[LDA] Br2Cr2OS [#59], under 1.5 GPa: calculated Eg = 0.0 eV
[HSE06+D3] Bi2Se2Te [#160], (0001) plane strained biaxially by +1%: lattice strain perpendicular to the (0001) planes = -1.049 %
[PET-OMat-S+D3(BJ) (machine-learned potential)] ordered Mg0.5Hg0.25Zn0.25S [#121]: G_Hill = 19.76 GPa, Young's modulus (Voigt–Reuss–Hill average) = 53.58 GPa, elastic constant C11 = 78.69 GPa, elastic constant C12 = 55.60 GPa, elastic constant C13 = 53.97 GPa, elastic constant C33 = 73.73 GPa
[HSE06+D3(BJ)] NOBr [Pnma]: volume = 21 Å³/atom
[HSE06] ordered In1.5Al1.5NAs2 [#156]: calculated Eg = 0.0 eV
[r2SCAN] Al2PdPt3Y2 [#156], uniaxial strain ε = -1% along [0001]: volume = 19 Å³/atom
[PBEsol] CrNiPd6 [#123] (remark: not the ground state; doubtful): bulk modulus K = 197 GPa
[PBEsol] ordered Ba0.5Ca0.5ZnSn [#44], under 4 GPa (remark: doubtful: it relaxed to a cell whose proportions differ from the given one's by over 8%): volume = 25 Å³/atom
[MACE-MPA-0 (machine-learned potential)] rock-salt scandium monophosphide [#225]: bulk modulus K = 99 GPa
[PBEsol] Sc2Ni2Zn [Immm]: volume = 15 Å³/atom
[r2SCAN] B3Ga2NSb4 [#160]: D_calc = 5.703 g cm⁻³, mean nearest-neighbour distance = 2.276 Å, lattice constant a = 3.290 Å, lattice parameter c = 62.70 Å, average distance from the Sb site to the atoms in its nearest-neighbour shell = 2.494 Å
[PBEsol] ordered NdIn0.5Ga0.5 [#123]: volume = 26 Å³/atom